DFT results

ordered AgZnInTe0.5Se2.5 [P1]
functional: PET-OMAD-S (machine-learned potential)
G_H: 17.28 GPa
VRH Young's modulus: 46.68 GPa
maximum zone-centre vibrational frequency of the computational cell: 226.1 cm-1
alloy formation enthalpy from the Cm parent compounds AgZnInTe3 and AgZnInSe3: 4.822 meV per atom
Poisson's ratio (Hill): 0.351
aggregate compressional wave velocity V_P: 3.621 km s⁻¹

C4SiTaTi2 [P3m1]
functional: revTPSS
near-Fermi-level density of states (DOS, window half-width ≈ 0.2 eV): 0.276 states/eV per atom

Co2AlSi [Fm-3m], +1.6% biaxial strain in the (110) plane
functional: DFT (r2SCAN)
net magnetic moment μ: 0.32 Bohr magnetons per atom

ordered Ba1.5Sr0.5GeS4 [Pm]
functional: DFT (r2SCAN)
D_calc: 3.890 g/cm3
mean nearest-neighbour distance: 2.473 angstrom
a-axis lattice constant: 6.812 angstrom
unit-cell edge length b: 6.822 angstrom
length of lattice vector c: 8.738 angstrom
conventional-cell β: 108.7 degrees

Sb2Se2Te [R-3m], -3% uniaxial strain along [11-20]
functional: vdW-DF3-opt1
elastic strain energy: 4.975 meV per atom
uniaxial stress (+ tensile, − compressive): -1.886 GPa

InBAl6N8 [P3m1]
functional: DFT (r2SCAN)
E_form: -1.20 eV/atom

ordered In0.75Al0.25P0.25Sb0.75 [Amm2]
functional: PET-MAD-S 1.6 (machine-learned potential)
Debye temperature Θ_D from the average sound velocity: 220.2 K

ordered ScSb0.5P0.5 [P6_3/mmc]
functional: DFT (r2SCAN)
D_calc: 4.577 g/cm3
mean nearest-neighbour distance: 2.747 angstrom
a-axis lattice constant: 3.919 angstrom
length of lattice vector c: 13.24 angstrom
mean Sc-site bond distance (CN = 3): 2.687 angstrom

Pd4CuAuSn4 [C2/m]
functional: rev-vdW-DF2
remark: doubtful: it includes the strain energy of another functional's geometry
E_form: -0.37 eV/atom

LaIrSn3 [I4mm]
functional: N12
near-Fermi-level density of states (DOS, window half-width ≈ 0.2 eV): 0.392 states/eV per atom

Ca3InN [Pm-3m]
functional: DFT (r2SCAN)
lowest optical phonon frequency at Γ (imaginary shown as negative): 108.5 cm-1
electronic mean free path at room temperature: 6.660 nm

BrClH2K4 [P2/m]
functional: DFT (r2SCAN)
lowest optical phonon frequency at Γ (imaginary shown as negative): 56.52 cm-1
ε_∞ (isotropic average): 2.456
mean long-wavelength refractive index: 1.567

Hf2Si3C5 [I-4m2]
functional: DFT (r2SCAN)
computed energy band gap: 0.00 eV

MgSr5 [P4/mmm]
functional: DFT (r2SCAN)
phonon resistivity ρ_ph perpendicular to c at room temperature: 28.27 μΩ·cm
c-axis electron-phonon resistivity at room temperature: 31.18 μΩ·cm
electron-phonon coupling constant λ: 0.230
electronic mean free path at room temperature: 8.356 nm

SSe3SnZr [P3m1], at 1.5 gigapascals
functional: PET-MAD-S 1.6+D3(BJ) (machine-learned potential)
volume: 24.2 Å³ per atom

Lu2Se3 [R-3c]
functional: r2SCAN-L
volume: 27.1 Å³ per atom

AlAs2Ga2P [I-4m2], at 2 gigapascals
functional: PET-OMat-S (machine-learned potential)
orientation-averaged phonon thermal conductivity at room temperature: 35.64 W/(m K)
300 K lattice thermal conductivity (LTC) transverse to the c axis: 39.65 W/(m K)
average κ_L at room temperature (isotopically pure): 36.41 W/(m K)

AgCo2Hf [P4/mmm]
functional: PET-OMat-S (machine-learned potential)
lowest optical phonon frequency at Γ (imaginary shown as negative): 112.0 cm-1

wurtzite CdO, (10-10)-plane biaxial strain: +3%
functional: vdW-DF3-opt2
elastic strain energy: 6.730 meV per atom
mean in-plane normal stress in the tension-positive convention: 2.317 GPa

normal spinel Al2MgO4, (111)-plane biaxial strain: -0.8%
functional: DFT-LDA
computed energy band gap: 5.41 eV

AlB2Ru2 [P4/mbm]
functional: AM05
E_form: -0.38 eV/atom

Cd2Cs2S4Sr [C2/m]
functional: HLE17
remark: doubtful
directionally averaged hole effective mass (harmonic mean): 1.555 m₀

Ca3SeTe2 [Immm]
functional: hybrid DFT (HSE06)
remark: without LO-TO splitting
top zone-centre optical mode: 194 cm-1

Bi2In2O7Sr [R32]
functional: MS-PBEl
directionally averaged hole effective mass (harmonic mean): 2.826 m₀

Hf2Pt2ZnHg [C2/m]
functional: DFT (r2SCAN)
shortest Zn nearest-neighbour distance: 2.696 angstrom
longest Zn–X distance (X = first-shell neighbor): 3.227 angstrom

AlCuMgNi [F-43m]
functional: PET-OMat-S (machine-learned potential)
lowest optical phonon frequency at Γ (imaginary shown as negative): 128.9 cm-1

AgGa2Zr [P4/mmm]
functional: hybrid DFT (HSE06)
bulk elastic modulus: 110 GPa

GeNiTi [P-62m]
functional: DFT (PBEsol)
lowest optical phonon frequency at Γ (imaginary shown as negative): 84.21 cm-1

Co4Cr3Zn [R-3m]
functional: MACE-MPA-0 (machine-learned potential)
volume: 11.7 Å³ per atom

Au2Ti [P4/nmm]
functional: DFT (PBEsol)
near-Fermi-level density of states (DOS, window half-width ≈ 0.2 eV): 0.460 states/eV per atom
G_H: 50.04 GPa
VRH Young's modulus: 136.2 GPa
stiffness matrix element C11: 181.6 GPa
stiffness matrix element C12: 155.9 GPa
stiffness matrix element C13: 144.1 GPa

monoclinic As2Se3, -1% uniaxial strain parallel to [001]
functional: HSE06+D3(BJ)
remark: without LO-TO splitting
top zone-centre optical mode: 294 cm-1

ordered In1.5Ga0.5NAs [P3m1]
functional: DFT (PBEsol)
Debye temperature Θ_D from the average sound velocity: 290.6 K